We ran r2SCAN on HSE06 geometries on N on O's site next to a vacancy of Al in alpha-Al2O3 in R-3c (charge -3, spin 1/2, about C1 symmetry, nucleus: Al with 6 O at 1.91 to 1.92 Å, part of the defect, 3.71 Å from the atom with the most spin) and found that its quadrupole coupling eQVzz/h of ²⁷Al is 3.61 MHz and its net spin on the atom (in its Voronoi cell) is 0.000 electrons.